Computed values

| crystal | case | functional | remark | binding energy of occupied level 14, counted from the highest, with levels of like energy grouped [eV] | binding energy of occupied level 15, counted from the highest, with levels of like energy grouped [eV] | binding energy of occupied level 16, counted from the highest, with levels of like energy grouped [eV] | binding energy of occupied level 17, counted from the highest, with levels of like energy grouped [eV] | binding energy of occupied level 18, counted from the highest, with levels of like energy grouped [eV] | binding energy of occupied level 19, counted from the highest, with levels of like energy grouped [eV] |
|---|---|---|---|---|---|---|---|---|---|
| gaseous AlCl2(NHtBu) | name: (tert-butylamido)dichloroaluminium | G0W0@ωB97X-D3(BJ)//ωB97X-D3(BJ) | not checked against measurements | 16.1 | 16.5 | 18.8 | 22.6 | 24.4 | 25.0 |
| gaseous TeCl(NiPr2) | name: chloro(diisopropylamido)tellurium | G0W0@ωB97X-D3(BJ)//ωB97X-D3(BJ) | not checked against measurements | 15.8 | 16.6 | 17.7 | 19.8 | 20.1 | 22.5 |